Calculated properties

Task: estimate the RPBE//r2SCAN+rVV10 result for the etch step (*Si)3Si• + Cl2(g) → (*Si)3SiCl + Cl(g) (the dangling bond taking Cl from Cl2) on H-Si(111) surface with each top Si atom singly terminated (1.15 nm² cell) (remark: r2SCAN+rVV10 missed its lab check on barriers; no saddle was found; other bonds change too; semilocal DFT tends to lower or remove radicals' barriers; the barrier from the intact adsorbed state is unknown).
Answer: overall barrier (largest rise from any state to a later one, desorption included) 1.14 eV

Task: estimate the RPBE//r2SCAN+rVV10 result for the etch step *Mo + *OH + HCl(g) → *Mo-Cl + H2O(g) (HCl turning OH into H2O; once the site has reacted with 1 HCl) on Mo(110), with half a layer of O in threefold hollows (2×1) (1.12 nm² cell) (remark: not checked against measurements; a better way to the gas may need less).
Answer: overall barrier (largest rise from any state to a later one, desorption included) 0.48 eV

Q: What does HSE06-D3(BJ)//r2SCAN+rVV10 give for the reaction O-H* + Sn(NMe2)4 → O-Sn(NMe2)3* + HNMe2 (first ligand exchange) on amorphous SiO₂ with 4.1 OH/nm² (1.45 nm² cell) (remark: r2SCAN+rVV10 missed its lab check on barriers; no saddle was found; one patch of a glass that a learned potential made; the barrier from the intact adsorbed state is unknown)?
A: The overall barrier (largest rise from any state to a later one, desorption included) is 0.34 eV.

Q: What does rev-vdW-DF2//r2SCAN+rVV10 give for the etch step *RhCl + *Cl → RhCl2(g) (the Rh is an adatom, and takes Cl from the terrace) on Rh(111) with 1.0 Cl per nm² on its terrace (0.99 nm² cell) (remark: not checked against measurements; a higher saddle may lie on the way; its electronic state is in doubt; r2SCAN+rVV10's magnetism here may be an artefact; the open-shell product is less sure)?
A: The overall barrier (largest rise from any state to a later one, desorption included) is 4.36 eV.

Q: What does RPBE//r2SCAN+rVV10 give for the etch step *RuO + *F → RuOF(g) (the Ru is an adatom, and takes F from the terrace) on Ru(0001) with 1.0 F/nm² on the terrace (1.01 nm² cell) (remark: not checked against measurements; a higher saddle may lie on the way; a structure isn't fully relaxed; its electronic state is in doubt; the open-shell product is less sure; the saddle may be that of another motion)?
A: The overall barrier (largest rise from any state to a later one, desorption included) is 3.60 eV.